According to HSE06+BSE, monoclinic LuSbO4 (P21/c, #14) has a RI at 589 nm (incl. excitons) of 2.020. According to HSE06+BSE, anatase-type TaNO (under biaxial strain of -3% in the (001) plane) has a RI at 589 nm (incl. excitons) of 2.773. At the G0W0+BSE level, orthorhombic Be2HgSSe2 (Cmc21, #36) shows a RI at 589 nm (incl. excitons) of 2.793. At the HSE06+BSE level, monoclinic Na2Al2SSe3 (C2, #5) shows a RI at 589 nm (incl. excitons) of 2.397. At the HSE06+BSE level, trigonal Ba2CdO3 (P-3m1, #164) shows a RI at 589 nm (incl. excitons) of 2.349. At the HSE06+BSE level, tetragonal CaTa2O6 (P4/mmm, #123) shows a RI at 589 nm (incl. excitons) of 2.280. According to G0W0+BSE, cubic Cs2LiAlCl6 (Fm-3m, #225) (with the lattice vectors of Cs2LiScCl6) has a RI at 589 nm (incl. excitons) of 1.748. According to HSE06+BSE, HfZrO4 (Pmn21) (-3% uniaxial strain along [100]) has a RI at 589 nm (incl. excitons) of 2.427. According to HSE06+BSE, orthorhombic Mg3ZnO4 (Cmmm, #65) (under biaxial strain of +3.6% in the (001) plane) has a RI at 589 nm (incl. excitons) of 1.938. At the HSE06+BSE level, SrCaSeTe (R3m) shows a RI at 589 nm (incl. excitons) of 2.727. According to HSE06+BSE, wurtzite GaN (uniaxial strain ε = +2.4% along [1-100]) has a RI at 589 nm (incl. excitons) of 2.481. Experimentally, unstrained GaN (wurtzite, P63mc) has a refractive index of 2.35 (at 1000 nm). At the HSE06+BSE level, SrSnO3 (Cmcm) (+1.6% uniaxial strain along [100]) shows a RI at 589 nm (incl. excitons) of 2.071. According to HSE06+BSE, SrCa2O3 (P-3m1) (at 2 GPa) has a RI at 589 nm (incl. excitons) of 2.027. At the HSE06+BSE level, tetragonal SrCaCl4 (P4/mmm, #123) (superlattice with 1/1 periodicity) shows a RI at 589 nm (incl. excitons) of 1.928. According to HSE06+BSE, tetragonal Zn2SiO4 (I-42m, #121) (under 6 GPa) has a RI at 589 nm (incl. excitons) of 1.809. Experiment gives Zn2SiO4 (willemite, R-3) at ambient pressure a refractive index of 1.691 (at 589 nm). According to HSE06+BSE, monoclinic TeO2 (C2, #5) (under biaxial strain of +3% in the (100) plane) has a RI at 589 nm (incl. excitons) of 2.393. Experimentally, unstrained TeO2 (paratellurite, P41212) has a refractive index of 2.41 (single crystal).